Simulation summary

a silicon vacancy near the interface of HfO$_2$/SiO$_2$ on the (110) surface of Si (2.8 Å into the silicon beneath its SiO$_2$-covered top (110) surface (interface 1), position bonded to 4 Si) was studied in TASK (remark: one site in one model; one charge is only metastable; includes a wider rearrangement of the stack; not converged with the cell's size; the same calculation in HSE06 missed its lab check), where its (+2/+1) charge transition level above the Si VBM equals -0.12 eV and its (+2/0) charge transition level above the Si VBM equals -0.44 eV.